Calculated properties

At the HSE06 on r2SCAN geometries level, an O atom (bonded to 2 Ga and 1 Zn; 3.54 Å from the defect) at interstitial H (charge -1; as H on metal; nearest metals Ga at 1.7 Å, Zn at 1.9 Å, Ga at 2.5 Å, Ga at 2.6 Å and Ga at 3.2 Å) in amorphous In-Ga-Zn oxide (In:Ga:Zn = 1:4:1) (remark: such values missed their lab check; a learned potential made the glass; usually not the lowest form at this charge) shows an electric quadrupole coupling constant C_Q of the O-17 nucleus of 5.09 MHz.
At the HSE06 on r2SCAN geometries level, an O atom (bonded to 3 In; 3.02 Å from the defect) at interstitial H (charge +1; as a hydroxyl; nearest metals Zn at 2.5 Å, In at 2.8 Å, In at 2.9 Å, In at 2.9 Å and In at 3.0 Å) in amorphous phase of In-Ga-Zn-O with 10:1:1 cation stoichiometry (remark: such values missed their lab check; a learned potential made the glass) shows an electric quadrupole coupling constant C_Q of the O-17 nucleus of 3.74 MHz.
At the HSE06 on r2SCAN geometries level, an O atom (bonded to 4 In; 3.92 Å from the defect) at an O vacancy holding one H (charge -1; as H on metal; the missing O was bonded to 3 In; nearest metals In at 1.8 Å, In at 2.1 Å, In at 2.4 Å, In at 3.4 Å and In at 3.6 Å) in amorphous InZnO_x (In/Zn = 5/1) (remark: such values missed their lab check; a learned potential made the glass; it may ionize in a larger cell; metals trap two of the electrons, and in HSE06 such forms are almost never as stable as charge +1) shows an electric quadrupole coupling constant C_Q of the O-17 nucleus of 2.27 MHz.
At the LAK on r2SCAN geometries level, an O atom (bonded to 2 In and 2 Ga at 1.91 to 2.27 Å) in amorphous InGaO_x (In/Ga = 1/2) (non-defective cell, melt-quench realization 7) (remark: such values missed their lab check; a learned potential made the glass) shows an electric quadrupole coupling constant C_Q of the O-17 nucleus of -3.23 MHz.
At the HSE06 on r2SCAN geometries level, an O atom (bonded to 3 In and 1 Zn; 3.86 Å from the defect) at interstitial H (charge +1; as a hydroxyl; nearest metals Ga at 2.4 Å, Zn at 2.5 Å, In at 2.6 Å, In at 3.1 Å and Zn at 3.1 Å) in amorphous InGaZnO4 cooled from the melt at 3 K/ps (remark: such values missed their lab check; a learned potential made the glass) shows an electric quadrupole coupling constant C_Q of the O-17 nucleus of 1.81 MHz.
According to DFT (r2SCAN), an O atom (bonded to 2 Ga and 1 Zn; 3.58 Å from the defect) at an O vacancy holding one H (charge +1; as H on metal; the missing O was bonded to 2 Ga and 1 Zn; nearest metals Ga at 1.6 Å, Zn at 2.4 Å, Ga at 2.4 Å, Ga at 3.1 Å and Ga at 3.1 Å) in amorphous Ga-Zn oxide (Ga:Zn = 2:1) (remark: such values missed their lab check; a learned potential made the glass) has an electric quadrupole coupling constant C_Q of the O-17 nucleus of 5.66 MHz and a η (EFG) of 0.07.
At the DFT (r2SCAN) level, an O atom (bonded to 3 In and 1 Zn; to 2 In and 1 Zn without the defect; 2.72 Å from the defect) at interstitial H (charge -1; as H on metal; nearest metals Zn at 1.6 Å, Zn at 1.7 Å, In at 2.9 Å, In at 3.3 Å and Zn at 3.6 Å) in amorphous InZnO_x (In/Zn = 2/1) (remark: such values missed their lab check; a learned potential made the glass; usually not the lowest form at this charge; includes a lasting rearrangement of the glass) shows an electric quadrupole coupling constant C_Q of the O-17 nucleus of -3.27 MHz and a η (EFG) of 0.47.
According to DFT (r2SCAN), an O atom (neighbours In at 2.10 Å (which has 5 O), In at 2.14 Å (5 O), In at 2.18 Å (5 O); 2.86 Å from the defect) at an O vacancy (charge +2; the missing O was bonded to 4 In; nearest metals In at 2.2 Å, In at 2.4 Å, In at 2.7 Å, In at 2.7 Å and In at 3.3 Å) in amorphous InGaO_x (In/Ga = 3/1) (remark: such values missed their lab check; a learned potential made the glass; includes a lasting rearrangement of the glass) has an electric quadrupole coupling constant C_Q of the O-17 nucleus of 5.14 MHz and a η (EFG) of 0.39.
According to r2SCAN with semicore states, an O atom (bonded to 1 In and 2 Ga at 1.81 to 2.34 Å) in amorphous phase of In-Ga-Zn-O with 3:2:1 cation stoichiometry (non-defective cell, melt-quench realization 8) (remark: such values missed their lab check; a learned potential made the glass) has an electric quadrupole coupling constant C_Q of the O-17 nucleus of 5.30 MHz.
At the LAK on r2SCAN geometries level, an O atom (bonded to 3 In and 1 Zn; 3.11 Å from the defect) at an O vacancy with one H 4.2 Å away (charge -1; as H on metal; the missing O was bonded to 4 Zn; the metals nearest to the vacant site are Zn at 1.5 Å, Zn at 1.7 Å, In at 2.1 Å, Zn at 2.7 Å and Zn at 3.3 Å) in amorphous phase of In-Ga-Zn-O with 1:1:4 cation stoichiometry (remark: such values missed their lab check; a learned potential made the glass; it may ionize in a larger cell; metals trap two of the electrons, and in HSE06 such forms are almost never as stable as charge +1) shows an electric quadrupole coupling constant C_Q of the O-17 nucleus of -2.20 MHz.
According to LAK on r2SCAN geometries, an O atom (bonded to 1 Ga and 3 Zn; 3.27 Å from the defect) at an O vacancy holding one H (charge -1; as H on metal; the missing O was bonded to 2 Ga and 1 Zn; nearest metals Zn at 1.7 Å, Ga at 1.7 Å, Ga at 2.1 Å, Zn at 3.4 Å and Ga at 3.5 Å) in amorphous GaZnO_x (Ga/Zn = 1/1) (remark: such values missed their lab check; a learned potential made the glass; metals trap two of the electrons) has an electric quadrupole coupling constant C_Q of the O-17 nucleus of -2.66 MHz.
At the r2SCAN with semicore states level, an O atom (bonded to 3 In and 1 Zn at 1.98 to 2.22 Å) in amorphous phase of In-Ga-Zn-O with 3:1:1 cation stoichiometry (non-defective cell, melt-quench realization 8) (remark: such values missed their lab check; a learned potential made the glass; the sign means little, as η is near 1) shows an electric quadrupole coupling constant C_Q of the O-17 nucleus of -0.91 MHz.
According to LAK on r2SCAN geometries, an O atom (bonded to 4 In at 2.15 to 2.30 Å) in amorphous phase of In-Ga-Zn-O with 4:1:1 cation stoichiometry (non-defective cell, melt-quench realization 7) (remark: such values missed their lab check; a learned potential made the glass) has an electric quadrupole coupling constant C_Q of the O-17 nucleus of -2.40 MHz.
At the DFT (r2SCAN) level, an O atom (of a hydroxyl; neighbours Zn at 1.97 Å (which has 4 O), Zn at 2.00 Å (4 O), Zn at 2.38 Å (4 O); H at 0.982 Å; 0.98 Å from the defect) at interstitial H (charge +1; as a hydroxyl; nearest metals Zn at 2.3 Å, Zn at 2.4 Å, Ga at 2.8 Å, Zn at 3.1 Å and Ga at 3.2 Å) in amorphous phase of In-Ga-Zn-O with 1:1:2 cation stoichiometry (remark: such values missed their lab check; a learned potential made the glass) shows an electric quadrupole coupling constant C_Q of the O-17 nucleus of 5.44 MHz and a η (EFG) of 0.66.
According to LAK on r2SCAN geometries, an O atom (bonded to 2 In, 1 Ga and 1 Zn at 1.92 to 2.27 Å) in amorphous phase of In-Ga-Zn-O with 1:2:1 cation stoichiometry (non-defective cell, melt-quench realization 5) (remark: such values missed their lab check; a learned potential made the glass) has an electric quadrupole coupling constant C_Q of the O-17 nucleus of -2.54 MHz.
At the DFT (r2SCAN) level, an O atom (bonded to 1 In and 2 Ga; 3.57 Å from the defect) at interstitial H (charge +1; as a hydroxyl; nearest metals In at 2.3 Å, In at 2.6 Å, In at 2.7 Å, In at 2.7 Å and Ga at 3.0 Å) in amorphous InGaO_x (In/Ga = 2/1) (remark: such values missed their lab check; a learned potential made the glass) shows an electric quadrupole coupling constant C_Q of the O-17 nucleus of 4.75 MHz and a η (EFG) of 0.79.